Compound & Space group & Case & Theory & Remark & Surface formation energy [J m⁻²] \\
\hline
(13-3) Ta$_{5}$C$_{3}$N$_{3}$ surface & C2/m, no. 12 & - & DFT-r2SCAN & - & 1.45 \\
(100) pyrite-type MgSe$_{2}$ surface & - & - & DFT-r2SCAN & - & 0.39 \\
(100) Bi$_{8}$Rh$_{5}$ surface & P2/m, no. 10 & - & r2SCAN+rVV10 & - & 0.36 \\
(015) Zn$_{3}$Na$_{4}$S$_{5}$ surface & Pnma, no. 62 & - & DFT-r2SCAN & - & 0.48 \\
(10-11) Co$_{12}$Cr$_{2}$La$_{2}$Si$_{3}$ surface & R-3m, no. 166 & - & DFT-r2SCAN & - & 1.30 \\
(100) Zn$_{2}$MgRb$_{2}$Si$_{2}$H$_{10}$ surface & C2/m, no. 12 & - & DFT-r2SCAN & - & 0.22 \\
(11-1) Zr$_{4}$Hf$_{2}$SiBr$_{12}$ surface & P-1, no. 2 & - & r2SCAN+rVV10 & perhaps lowered by a distortion & 0.31 \\
(01-12) CuScSb surface & R3m, no. 160 & - & DFT-r2SCAN & - & 1.32 \\
CdSn23O36 & P1 & (0001) surface & r2SCAN+rVV10 & - & 0.12 \\
(10-17) CdBa$_{3}$KAsS$_{3}$ surface & R3m, no. 160 & - & DFT-r2SCAN & - & 0.42 \\
(321) SnZn$_{15}$S$_{16}$ surface & I-43m, no. 217 & - & DFT-r2SCAN & perhaps lowered by a distortion & 0.54 \\
(001) Ta$_{37}$Se$_{30}$ surface & Pm, no. 6 & - & r2SCAN+D4 & - & 0.20 \\
(101) Li$_{3}$B$_{13}$N$_{13}$ surface & Pm, no. 6 & - & r2SCAN+rVV10 & - & 0.38 \\
(10-11) Pd$_{6}$WTi surface & P6$_{3}$/mmc, no. 194 & - & DFT-r2SCAN & - & 1.89 \\
(101) Bi$_{2}$B$_{3}$Br$_{3}$ surface & P1, no. 1 & - & r2SCAN+rVV10 & - & 0.14 \\
Cs4ZnSe3 & P213 & (311) surface & r2SCAN+rVV10 & - & 0.34 \\